Task: estimate the HSE06 + Boltzmann transport with a constant mean free path result for Ta5Ge3B in P6_3/mcm, #193 (relaxed using the r2SCAN functional) (remark: not checked against measurements).
Answer: three-axis average of the transverse orbital MR at a field-mean free path product of 100 T nm 4.2 %, three-axis average of the transverse orbital MR at a field-mean free path product of 1000 T nm 96 %, relative resistivity change from orbital motion in a longitudinal magnetic field, averaged over three axes at Bℓ = 100 T nm 2.1 % and relative resistivity change from orbital motion in a longitudinal magnetic field, averaged over three axes at Bℓ = 1000 T nm 29 %

Q: What does HSE06 ΔSCF on r²SCAN geometries give for an O atom (neighbours Zn at 1.91 Å (which has 4 O), In at 2.16 Å (5 O), In at 2.24 Å (6 O), In at 2.33 Å (6 O)) in non-crystalline In–Ga–Zn oxide with [In]:[Ga]:[Zn] = 3:2:1 (quenched sample no. 2, free of defects) (remark: not checked against measurements; a learned potential made the glass)?
A: The O 1s BE shift vs. mean O BE of the defect-free film is -0.02 eV.

Task: estimate the LAK + Landauer transport result for the fcc Rh(111) / δ-Ni2Si(010) junction (listed bottom to top, common cell with 11:2 surface unit cells, peak strain 1.7%, successive crystals' close-packed directions rotated 1°) (remark: the same calculation in r2SCAN missed its lab check on sharp joins of pure metals; an idealized interface).
Answer: ASR (area-specific resistance) 1.12 fΩ m², mean electron reflectance for upward incidence from the lower Rh 78.7 %, average reflection probability of electrons arriving from the overlying Ni2Si 28.3 % and Landauer–Büttiker conductance per unit area 0.4761 ×10¹⁵ S/m²

Q: What does harmonic transition-state theory on RPBE//rev-vdW-DF2 give for the reaction IrCp(CO)2* → Ir(cyclo[CCHCHCHCH])(CO)2* + H* on Ir(211) (remark: it probably has a faster way to split)?
A: The base-10 logarithm of the per-site reverse rate constant in s⁻¹ at 300 °C and unit coverages is 0.9 and the log10 of the reaction probability per incident gas molecule at 300 °C is 0.0.

Q: What does r²SCAN give for an In atom (neighbours O at 2.07, 2.09, 2.16 and 2.51 Å; nearest metal Ga at 2.96 Å; 2.2 Å from the defect) at an O vacancy holding one H (charge 0; as H on metal; the missing O was bonded to 2 In, 1 Ga and 1 Zn; nearest metals Zn at 2.1 Å, In at 2.2 Å, In at 2.2 Å, Ga at 2.2 Å and Zn at 3.4 Å) in non-crystalline In–Ga–Zn oxide with [In]:[Ga]:[Zn] = 2:1:3 (remark: not checked against measurements; a learned potential made the glass; this method's Ga and In couplings were 30 to 70% too small in two measured radicals; the isotropic part lacks core polarization; this form is never the stable one in HSE06)?
A: The isotropic hyperfine parameter a for In-115 is 1325 MHz, the ¹¹⁵In hyperfine interaction along the principal axis of weakest coupling is 1252 MHz, the A_mid(¹¹⁵In) (hyperfine principal value of intermediate magnitude) is 1258 MHz and the principal hyperfine parameter Aii of ¹¹⁵In (largest in magnitude) is 1465 MHz.

Q: What does RPBE on r²SCAN geometries give for dissolved W in Ti2N in P42/mnm (rich limits set by the pure elements or spontaneous vacancies, ignoring other compounds) (remark: the same calculation in r2SCAN missed its lab check)?
A: The activation energy for Ti-vacancy-mediated diffusion at equilibrium under Ti-rich conditions, referenced to the most stable site is 6.64 eV and the N-rich equilibrium activation enthalpy of diffusion via V_Ti, with its most stable site as the zero of energy is 4.86 eV.

Task: estimate the transition-state theory on optB88-vdW//r²SCAN+rVV10 result for pivalic acid adsorbed on a-Al2O3 with a surface OH coverage of 7.2 per nm² (surface cell area 1.11 nm², p = 10 Pa) (remark: not checked against measurements; includes a surface proton's move; one patch of a glass that a learned potential made; the slab has a lower form).
Answer: log10(equilibrium coverage) of the molecularly adsorbed species at 250 °C, as a fraction of sites and with reactions neglected -0.2

Q: What does RPA@PBEsol//r²SCAN+rVV10 give for EtOH adsorbed on fluorinated monoclinic HfO2(-111), with 18.3 F per nm² (intact molecule, surface coverage 0.76 nm^-2) (remark: not checked against measurements; the surface is metastable, as it has a lower form; a bond of the surface opens)?
A: The adsorption energy E_ads (negative = exothermic) is -1.35 eV.

Q: What does HSE06-D3(BJ)//r²SCAN+rVV10 give for the reaction O-H* + Ru(EtCp)2 → O-Ru(EtCp)* + EtCpH (Ru(EtCp)2 = bis(ethylcyclopentadienyl)ruthenium) at a full inhibitor layer of acetic acid (bound by AcOH + OH* → C2H3O2* + H2O; 4.1 per nm²), less one molecule per cell, on a-TiO2 with a surface OH coverage of 4.1 per nm² (supercell area of 1.46 nm²) (remark: not checked against measurements; one patch of a glass that a learned potential made)?
A: The ΔEr for forming the adsorbed products from the non-interacting reactants is -0.18 eV.

Task: estimate the ωB97M-V/SMD//B3LYP-D4 result for the second transition state in the aqueous cleavage of the Si-O bond of Si(OSiH3)3-OSiH3 (a cluster model of SiO2) by HF (3 further explicit waters, etchant at 1 mol/L, associative path; at this point: H transfer).
Answer: Wiberg bond order between the central Si and the leaving O 0.43, IAO partial charge of the central Si 1.90 e and IAO atomic charge on the departing O atom -0.92 e

Task: estimate the r²SCAN result for B_C-B_C in 4H-SiC (most favourable atomic arrangement for each defect charge) (remark: not checked against measurements).
Answer: relaxation volume of the defect with charge +1, electron chemical potential at the VBM 9.0 Å3, relaxation volume in charge state +1 with the Fermi level at the conduction band minimum 9.3 Å3, rate of change of the formation energy with equibiaxial tensile strain in (001), charge +1, Fermi level at the top of the valence band -129 meV/%, dE_f/dε for uniaxial stress ∥ [100] (ε > 0 in tension, q = +1, EF = E_VBM, min. over orientations) -101 meV/% and formation energy change per unit tensile strain under [100] uniaxial stress, highest value over orientations, q = +1, EF at the valence band maximum 47 meV/%

Task: estimate the r²SCAN+rVV10 result for a freestanding (101)-oriented tetragonal HfO2 (P42/nmc) thin film with a thickness of 6 cation layers (indexed on a 3.6 × 3.6 × 5.2 Å cell, bare, doped with 1 Y for Hf and 1 interstitial H per 45 Å² cell, dopants in the outermost cation layer) (remark: not checked against measurements; the doped film is only metastable; the k-mesh can miss a band edge).
Answer: vacuum level on the side nearer the dopants minus the valence band edge energy 5.69 eV, far-side ionization potential (IP) 7.16 eV, electron affinity of the surface near the dopants 1.10 eV, electron affinity (E_vac − EC), far face 2.56 eV and theoretical electronic band gap (counting any surface states) 4.6 eV